DFT results

DFT (r2SCAN) run on Yb3Si5 (P-62m, #189) finished: 11 component of the elastic stiffness tensor in Voigt notation = 101 GPa, 12 component of the elastic stiffness tensor in Voigt notation = -14.2 GPa, 13 component of the elastic stiffness tensor in Voigt notation = 43.1 GPa, 33 component of the elastic stiffness tensor in Voigt notation = 130 GPa, 44 component of the elastic stiffness tensor in Voigt notation = 67.5 GPa